At the r2SCAN level, Li2Sc2W3TeO16 (P2) shows a bulk modulus of 121 GPa.

At the PBEsol level, SnCu4Ca (F-43m) shows a bulk modulus of 103 GPa.

At the r2SCAN level, HgAuRe2Ti3 (Cmmm) shows a bulk modulus of 177 GPa.

At the r2SCAN level, Co3OsIr2 (Amm2) shows a bulk modulus of 281 GPa.

According to r2SCAN+rVV10, HfSc2MgTe6 (P-31c) has a bulk modulus of 38 GPa.

At the r2SCAN level, IrBaGe (P4/nmm) shows a bulk modulus of 32 GPa.

According to r2SCAN, Al8NiAg7Te15I (P1) has a bulk modulus of 46 GPa.

At the r2SCAN level, Hf3HgC2 (P63/mmc) shows a bulk modulus of 165 GPa.

At the r2SCAN level, ZrCuNS (R-3m) shows a bulk modulus of 145 GPa.

According to r2SCAN, Al2CaO4 (P21/m) has a bulk modulus of 169 GPa.

According to r2SCAN, BeMgTe2 (I-42d) has a bulk modulus of 47 GPa.

According to r2SCAN, CoTh (Cmcm) has a bulk modulus of 104 GPa.